LAK on r2SCAN geometries gives an O atom (bonded to 1 In, 1 Ga and 1 Zn at 1.91 to 2.44 Å) in non-crystalline In–Ga–Zn oxide with [In]:[Ga]:[Zn] = 1:4:1 (defect-free quenched configuration #3) (remark: such values missed their lab check; a learned potential made the glass) a quadrupole coupling C_Q of ¹⁷O of 4.92 MHz.
HSE06 on r2SCAN geometries predicts that an O atom (neighbours Zn at 1.90 Å (which has 4 O), Zn at 1.95 Å (4 O), Zn at 1.99 Å (4 O), In at 2.25 Å (5 O); 2.86 Å from the defect) at interstitial H (charge -1; as H on metal; nearest metals In at 1.8 Å, In at 2.7 Å, Zn at 2.9 Å, In at 2.9 Å and Zn at 3.5 Å) in amorphous indium zinc oxide with an atomic In:Zn ratio of 1:1 (remark: such values missed their lab check; a learned potential made the glass; the structure isn't a minimum in HSE06; usually not the lowest form at this charge) has a quadrupole coupling C_Q of ¹⁷O of -2.54 MHz and a field-gradient asymmetry η of 0.66.
r2SCAN meta-GGA gives an O atom (bonded to 4 In; 3.67 Å from the defect) at interstitial H (charge -1; as a hydroxyl; nearest metals Ga at 2.3 Å, Zn at 2.6 Å, In at 2.7 Å, Ga at 2.7 Å and Ga at 3.0 Å) in non-crystalline In–Ga–Zn oxide with [In]:[Ga]:[Zn] = 3:2:1 (remark: such values missed their lab check; a learned potential made the glass; it may ionize in a larger cell; metals trap two of the electrons, and in HSE06 such forms are almost never as stable as charge +1) a quadrupole coupling C_Q of ¹⁷O of 3.28 MHz and a field-gradient asymmetry η of 0.44.
HSE06 on r2SCAN geometries predicts that an O atom (neighbours Ga at 2.04 Å (which has 5 O), In at 2.14 Å (5 O), Zn at 2.18 Å (4 O), In at 2.29 Å (6 O); 2.96 Å from the defect) at an O vacancy (charge +2; the missing O was bonded to 4 In; nearest metals In at 2.2 Å, In at 2.6 Å, In at 2.7 Å, In at 3.1 Å and In at 3.6 Å) in non-crystalline In–Ga–Zn oxide with [In]:[Ga]:[Zn] = 3:1:1 (remark: such values missed their lab check; a learned potential made the glass) has a quadrupole coupling C_Q of ¹⁷O of -3.03 MHz and a field-gradient asymmetry η of 0.81.
LAK on r2SCAN geometries predicts that an O atom (bonded to 4 Zn at 1.93 to 2.03 Å) in amorphous gallium zinc oxide with an atomic Ga:Zn ratio of 1:2 (defect-free quenched configuration #5) (remark: such values missed their lab check; a learned potential made the glass) has a quadrupole coupling C_Q of ¹⁷O of 1.59 MHz.
LAK on r2SCAN geometries gives an O atom (neighbours Zn at 1.92 Å (which has 4 O), Zn at 1.94 Å (4 O), In at 2.08 Å (5 O), Zn at 2.08 Å (4 O); 2.96 Å from the defect) at an O vacancy holding one H (charge +1; as H on metal; the missing O was bonded to 1 In and 3 Zn; nearest metals Zn at 1.8 Å, In at 2.1 Å, Zn at 2.5 Å, Zn at 2.6 Å and Zn at 2.9 Å) in amorphous indium zinc oxide with an atomic In:Zn ratio of 1:3 (remark: such values missed their lab check; a learned potential made the glass) a quadrupole coupling C_Q of ¹⁷O of -2.92 MHz and a field-gradient asymmetry η of 0.26.
HSE06 on r2SCAN geometries predicts that an O atom (bonded to 3 In; to 3 In and 1 Zn without the defect; 2.93 Å from the defect) at an O vacancy with one H 3.7 Å away (charge +1; as H on metal; the missing O was bonded to 3 In and 2 Zn; the metals nearest to the vacant site are Zn at 2.2 Å, In at 2.2 Å, In at 2.3 Å, In at 2.5 Å and Zn at 2.5 Å) in non-crystalline In–Ga–Zn oxide with [In]:[Ga]:[Zn] = 2:1:3 (remark: such values missed their lab check; a learned potential made the glass) has a quadrupole coupling C_Q of ¹⁷O of 5.32 MHz.
r2SCAN with semicore states gives an O atom (bonded to 3 In and 1 Ga at 1.97 to 2.22 Å) in amorphous indium gallium oxide with an atomic In:Ga ratio of 2:1 (defect-free quenched configuration #3) (remark: such values missed their lab check; a learned potential made the glass) a quadrupole coupling C_Q of ¹⁷O of 1.61 MHz.
HSE06 on r2SCAN geometries gives an O atom (bonded to 2 In and 1 Ga; 2.58 Å from the defect) at an O vacancy with one H 2.7 Å away (charge -1; as H on metal; the missing O was bonded to 1 In and 3 Zn; the metals nearest to the vacant site are In at 1.4 Å, Zn at 2.2 Å, Zn at 2.4 Å, Zn at 3.0 Å and In at 3.2 Å) in amorphous InGaZnO4 (a-InGaZnO4) (remark: such values missed their lab check; a learned potential made the glass; metals trap two of the electrons, and in HSE06 such forms are almost never as stable as charge +1; includes a lasting rearrangement of the glass) a quadrupole coupling C_Q of ¹⁷O of 3.69 MHz.
r2SCAN meta-GGA gives an O atom (bonded to 1 In and 3 Ga; 2.95 Å from the defect) at an O vacancy holding two H (charge +2; as one H on metal and a hydroxyl; the missing O was bonded to 3 Ga; nearest metals Ga at 1.9 Å, Ga at 2.0 Å, Ga at 2.4 Å, In at 3.3 Å and Ga at 3.3 Å) in amorphous indium gallium oxide with an atomic In:Ga ratio of 1:1 (remark: such values missed their lab check; a learned potential made the glass) a quadrupole coupling C_Q of ¹⁷O of -3.30 MHz and a field-gradient asymmetry η of 0.60.
LAK on r2SCAN geometries predicts that an O atom (bonded to 2 Ga and 1 Zn at 1.82 to 1.89 Å) in non-crystalline In–Ga–Zn oxide with [In]:[Ga]:[Zn] = 1:3:6 (defect-free quenched configuration #6) (remark: such values missed their lab check; a learned potential made the glass) has a quadrupole coupling C_Q of ¹⁷O of 4.30 MHz.
r2SCAN with semicore states predicts that an O atom (bonded to 1 Ga and 2 Zn at 1.83 to 2.01 Å) in amorphous gallium zinc oxide with an atomic Ga:Zn ratio of 1:5 (defect-free quenched configuration #5) (remark: such values missed their lab check; a learned potential made the glass) has a quadrupole coupling C_Q of ¹⁷O of 2.85 MHz.
r2SCAN meta-GGA predicts that an O atom (bonded to 1 In and 2 Ga; 3.13 Å from the defect) at interstitial H (charge +1; as a hydroxyl; nearest metals Ga at 2.4 Å, Ga at 2.5 Å, Ga at 2.6 Å, Ga at 2.8 Å and Ga at 3.1 Å) in amorphous indium gallium oxide with an atomic In:Ga ratio of 1:5 (remark: such values missed their lab check; a learned potential made the glass; includes a lasting rearrangement of the glass) has a quadrupole coupling C_Q of ¹⁷O of 6.55 MHz and a field-gradient asymmetry η of 0.28.
r2SCAN with semicore states gives an O atom (bonded to 3 Ga at 1.84 to 1.94 Å) in amorphous Ga2O3 (a-Ga2O3) (defect-free quenched configuration #8) (remark: such values missed their lab check; a learned potential made the glass) a quadrupole coupling C_Q of ¹⁷O of 6.28 MHz.
r2SCAN meta-GGA gives an O atom (bonded to 3 In; to 4 In without the defect; 2.29 Å from the defect) at an O vacancy (charge +2; the missing O was bonded to 4 In; nearest metals In at 2.4 Å, In at 2.4 Å, In at 2.6 Å, In at 2.7 Å and In at 3.6 Å) in amorphous indium zinc oxide with an atomic In:Zn ratio of 5:1 (remark: such values missed their lab check; a learned potential made the glass) a quadrupole coupling C_Q of ¹⁷O of 5.89 MHz and a field-gradient asymmetry η of 0.56.
LAK on r2SCAN geometries gives an O atom (bonded to 2 Ga and 1 Zn at 1.87 to 2.01 Å) in amorphous gallium zinc oxide with an atomic Ga:Zn ratio of 1:1 (defect-free quenched configuration #8) (remark: such values missed their lab check; a learned potential made the glass) a quadrupole coupling C_Q of ¹⁷O of -2.89 MHz.
HSE06 on r2SCAN geometries gives an O atom (bonded to 3 In; 2.64 Å from the defect) at interstitial H (charge +1; as a hydroxyl; nearest metals In at 2.5 Å, In at 2.5 Å, In at 2.8 Å, In at 3.0 Å and In at 3.3 Å) in non-crystalline In–Ga–Zn oxide with [In]:[Ga]:[Zn] = 4:1:1 (remark: such values missed their lab check; a learned potential made the glass) a quadrupole coupling C_Q of ¹⁷O of 4.45 MHz.
r2SCAN meta-GGA predicts that an O atom (bonded to 3 In and 1 Ga; 3.47 Å from the defect) at an O vacancy (charge 0; the missing O was bonded to 1 In and 2 Ga; nearest metals Ga at 1.2 Å, In at 2.2 Å, Ga at 2.6 Å, Ga at 2.8 Å and Ga at 3.5 Å) in amorphous indium gallium oxide with an atomic In:Ga ratio of 1:2 (remark: such values missed their lab check; a learned potential made the glass) has a quadrupole coupling C_Q of ¹⁷O of 2.14 MHz and a field-gradient asymmetry η of 0.62.
LAK on r2SCAN geometries gives an O atom (bonded to 3 In and 1 Zn; 3.49 Å from the defect) at an O vacancy holding two H (charge +2; as one H on metal and a hydroxyl; the missing O was bonded to 3 In and 1 Ga; nearest metals Ga at 1.8 Å, In at 2.2 Å, In at 2.5 Å, In at 2.8 Å and In at 3.6 Å) in amorphous In-Ga-Zn oxide (In:Ga:Zn = 10:1:1) (remark: such values missed their lab check; a learned potential made the glass; includes a lasting rearrangement of the glass) a quadrupole coupling C_Q of ¹⁷O of 3.18 MHz.
r2SCAN meta-GGA gives an O atom (bonded to 1 In and 3 Zn; 3.25 Å from the defect) at interstitial H (charge +1; as a hydroxyl; nearest metals In at 2.5 Å, Zn at 2.5 Å, Zn at 2.6 Å, Zn at 2.8 Å and Zn at 2.8 Å) in amorphous In-Zn oxide (In:Zn = 1:5) (remark: such values missed their lab check; a learned potential made the glass; includes a lasting rearrangement of the glass) a quadrupole coupling C_Q of ¹⁷O of -3.41 MHz and a field-gradient asymmetry η of 0.35.
r2SCAN meta-GGA predicts that an O atom (bonded to 2 In and 2 Zn; 2.96 Å from the defect) at an O vacancy holding two H (charge 0; as two H on metals; the missing O was bonded to 1 In and 2 Zn; nearest metals Zn at 1.9 Å, In at 2.1 Å, Zn at 2.1 Å, Zn at 2.8 Å and Zn at 3.0 Å) in non-crystalline In–Ga–Zn oxide with [In]:[Ga]:[Zn] = 5:1:6 (remark: such values missed their lab check; a learned potential made the glass; includes a lasting rearrangement of the glass) has a quadrupole coupling C_Q of ¹⁷O of 4.15 MHz and a field-gradient asymmetry η of 0.88.
HSE06 on r2SCAN geometries gives an O atom (bonded to 3 Ga; to 2 Ga and 1 Zn without the defect; 1.49 Å from the defect) at an O vacancy (charge +2; the missing O was bonded to 3 Ga; nearest metals Ga at 1.7 Å, Ga at 1.9 Å, Ga at 2.5 Å, Ga at 3.3 Å and Zn at 3.3 Å) in amorphous Ga-Zn oxide (Ga:Zn = 2:1) (remark: such values missed their lab check; a learned potential made the glass; includes a lasting rearrangement of the glass) a quadrupole coupling C_Q of ¹⁷O of 6.51 MHz.
r2SCAN meta-GGA gives an O atom (bonded to 3 Ga; 2.84 Å from the defect) at interstitial H (charge +1; as a hydroxyl; nearest metals Ga at 2.3 Å, Ga at 2.4 Å, Ga at 2.5 Å, Ga at 2.6 Å and Ga at 3.4 Å) in amorphous gallium zinc oxide with an atomic Ga:Zn ratio of 5:1 (remark: such values missed their lab check; a learned potential made the glass; includes a lasting rearrangement of the glass) a quadrupole coupling C_Q of ¹⁷O of 5.90 MHz and a field-gradient asymmetry η of 0.35.
LAK on r2SCAN geometries gives an O atom (bonded to 1 In, 1 Ga and 2 Zn; 2.90 Å from the defect) at an O vacancy holding one H (charge -1; as H on metal; the missing O was bonded to 1 In and 2 Zn; nearest metals Zn at 1.8 Å, In at 1.9 Å, Zn at 1.9 Å, In at 3.1 Å and Ga at 3.5 Å) in non-crystalline In–Ga–Zn oxide with [In]:[Ga]:[Zn] = 3:1:2 (remark: such values missed their lab check; a learned potential made the glass; it may ionize in a larger cell; metals trap two of the electrons, and in HSE06 such forms are almost never as stable as charge +1; the sign means little, as η is near 1) a quadrupole coupling C_Q of ¹⁷O of -2.33 MHz.
LAK on r2SCAN geometries gives an O atom (bonded to 1 In and 3 Ga; 3.96 Å from the defect) at interstitial H (charge +1; as a hydroxyl; nearest metals Ga at 2.3 Å, Ga at 2.6 Å, In at 2.6 Å, In at 3.0 Å and Ga at 3.0 Å) in non-crystalline In–Ga–Zn oxide with [In]:[Ga]:[Zn] = 2:3:1 (remark: such values missed their lab check; a learned potential made the glass) a quadrupole coupling C_Q of ¹⁷O of 2.31 MHz.
r2SCAN meta-GGA gives an O atom (of a hydroxyl; neighbours Zn at 1.99 Å (which has 4 O), In at 2.30 Å (6 O), In at 2.46 Å (6 O); H at 0.983 Å; 0.98 Å from the defect) at interstitial H (charge +1; as a hydroxyl; nearest metals Zn at 2.4 Å, Zn at 2.6 Å, In at 2.7 Å, In at 2.9 Å and In at 2.9 Å) in amorphous indium zinc oxide with an atomic In:Zn ratio of 2:1 (remark: such values missed their lab check; a learned potential made the glass) a quadrupole coupling C_Q of ¹⁷O of -5.25 MHz and a field-gradient asymmetry η of 0.43.
r2SCAN with semicore states predicts that an O atom (bonded to 3 In and 1 Zn at 2.04 to 2.27 Å) in non-crystalline In–Ga–Zn oxide with [In]:[Ga]:[Zn] = 5:1:3 (defect-free quenched configuration #6) (remark: such values missed their lab check; a learned potential made the glass) has a quadrupole coupling C_Q of ¹⁷O of 1.78 MHz.
LAK on r2SCAN geometries gives an O atom (bonded to 2 Ga and 1 Zn; 2.65 Å from the defect) at an O vacancy (charge +2; the missing O was bonded to 2 In, 1 Ga and 1 Zn; nearest metals In at 2.3 Å, In at 2.5 Å, Ga at 2.5 Å, Zn at 2.5 Å and In at 3.3 Å) in amorphous In-Ga-Zn oxide (In:Ga:Zn = 1:2:1) (remark: such values missed their lab check; a learned potential made the glass) a quadrupole coupling C_Q of ¹⁷O of 4.83 MHz.
LAK on r2SCAN geometries predicts that an O atom (neighbours Ga at 1.83 Å (which has 4 O), Zn at 1.89 Å (3 O), In at 2.11 Å (5 O); 3.67 Å from the defect) at an O vacancy (charge +2; the missing O was bonded to 1 In and 2 Zn; nearest metals Zn at 2.0 Å, Zn at 2.4 Å, In at 2.7 Å, Ga at 3.1 Å and Ga at 3.5 Å) in non-crystalline In–Ga–Zn oxide with [In]:[Ga]:[Zn] = 1:1:2 (remark: such values missed their lab check; a learned potential made the glass) has a quadrupole coupling C_Q of ¹⁷O of 4.91 MHz and a field-gradient asymmetry η of 0.35.